Ti2MnNi2CoAl2 (P-4m2), on the lattice of Ti2MnRh2CoAl2 by HISS → theoretical band-gap energy 0.00 eV
layered perovskite Sr2MoO4 (I4/mmm), +1% uniaxial strain along [001] by rMGGAC → electronic DOS in a window of about ±0.2 eV centered on the Fermi energy 0.317 states/eV per atom